Simulation summary

Task: estimate the r²SCAN result for Ca$_2$Pd$_2$GaAl (Ibam).
Answer: mean atoms-in-molecules (AIM) charge on Ca 1.36 e, mean atoms-in-molecules (AIM) charge on Pd -2.15 e, mean atoms-in-molecules (AIM) charge on Ga 0.10 e and mean atoms-in-molecules (AIM) charge on Al 1.48 e

Task: estimate the r²SCAN result for MgPt$_3$Ga$_2$ (P6/mmm).
Answer: mean atoms-in-molecules (AIM) charge on Mg 1.60 e, mean atoms-in-molecules (AIM) charge on Pt -1.03 e and mean atoms-in-molecules (AIM) charge on Ga 0.75 e

Task: estimate the r²SCAN result for CuInTiSe$_3$ (P2$_1$/m).
Answer: mean atoms-in-molecules (AIM) charge on Cu 0.34 e, mean atoms-in-molecules (AIM) charge on In 0.72 e, mean atoms-in-molecules (AIM) charge on Ti 1.69 e and mean atoms-in-molecules (AIM) charge on Se -0.91 e

Task: estimate the r²SCAN result for Pb$_2$GdAl$_3$O$_8$ (Pn$\bar{3}$m).
Answer: mean atoms-in-molecules (AIM) charge on Pb 1.35 e, mean atoms-in-molecules (AIM) charge on Gd 2.22 e, mean atoms-in-molecules (AIM) charge on Al 2.57 e and mean atoms-in-molecules (AIM) charge on O -1.58 e

Q: What does r²SCAN give for Ba$_2$CaPt$_9$ (R$\bar{3}$m)?
A: The mean atoms-in-molecules (AIM) charge on Ba is 1.25 e, the mean atoms-in-molecules (AIM) charge on Ca is 1.52 e and the mean atoms-in-molecules (AIM) charge on Pt is -0.45 e.

Task: estimate the r²SCAN result for ZrFe$_2$SiC (Cmcm).
Answer: mean atoms-in-molecules (AIM) charge on Zr 1.89 e, mean atoms-in-molecules (AIM) charge on Fe 0.09 e, mean atoms-in-molecules (AIM) charge on Si -0.46 e and mean atoms-in-molecules (AIM) charge on C -1.61 e

Q: What does r²SCAN give for La$_2$PoO$_2$ (I4/mmm)?
A: The mean atoms-in-molecules (AIM) charge on La is 2.00 e, the mean atoms-in-molecules (AIM) charge on Po is -1.27 e and the mean atoms-in-molecules (AIM) charge on O is -1.36 e.

Q: What does r2SCAN+U give for Ag$_2$Mn$_3$O$_8$ (C2/m)?
A: The mean atoms-in-molecules (AIM) charge on Ag is 1.03 e, the mean atoms-in-molecules (AIM) charge on Mn is 1.99 e and the mean atoms-in-molecules (AIM) charge on O is -1.00 e.

Q: What does r²SCAN give for CsV$_2$TeO$_8$ (P$\bar{3}$)?
A: The mean atoms-in-molecules (AIM) charge on Cs is 0.92 e, the mean atoms-in-molecules (AIM) charge on V is 2.24 e, the mean atoms-in-molecules (AIM) charge on Te is 3.16 e and the mean atoms-in-molecules (AIM) charge on O is -1.07 e.

Q: What does r²SCAN give for MgNbB$_4$ (P6/mmm)?
A: The mean atoms-in-molecules (AIM) charge on Mg is 1.68 e, the mean atoms-in-molecules (AIM) charge on Nb is 1.45 e and the mean atoms-in-molecules (AIM) charge on B is -0.78 e.

Q: What does r²SCAN give for TiCrB4 (Immm)?
A: The mean atoms-in-molecules (AIM) charge on Ti is 1.55 e, the mean atoms-in-molecules (AIM) charge on Cr is 1.09 e and the mean atoms-in-molecules (AIM) charge on B is -0.66 e.

Task: estimate the r²SCAN result for YMg$_{12}$ (I4/mmm).
Answer: mean atoms-in-molecules (AIM) charge on Y 1.35 e and mean atoms-in-molecules (AIM) charge on Mg 0.65 e

Task: estimate the r²SCAN result for Mg$_2$IrAu (P4/mmm).
Answer: mean atoms-in-molecules (AIM) charge on Mg 1.62 e, mean atoms-in-molecules (AIM) charge on Ir -1.87 e and mean atoms-in-molecules (AIM) charge on Au -1.37 e

Q: What does r²SCAN give for Ta$_2$WB$_2$ (P4/mbm)?
A: The mean atoms-in-molecules (AIM) charge on Ta is 1.33 e, the mean atoms-in-molecules (AIM) charge on W is -0.08 e and the mean atoms-in-molecules (AIM) charge on B is -1.29 e.

Task: estimate the r²SCAN result for La$_3$Ga$_3$Al$_2$ (Cmcm).
Answer: mean atoms-in-molecules (AIM) charge on La 1.34 e, mean atoms-in-molecules (AIM) charge on Ga -1.53 e and mean atoms-in-molecules (AIM) charge on Al 0.29 e

Q: What does r2SCAN+U+rVV10 give for CsYCo$_2$Br$_8$ (C2/m)?
A: The mean atoms-in-molecules (AIM) charge on Cs is 0.88 e, the mean atoms-in-molecules (AIM) charge on Y is 2.10 e, the mean atoms-in-molecules (AIM) charge on Co is 1.10 e and the mean atoms-in-molecules (AIM) charge on Br is -0.65 e.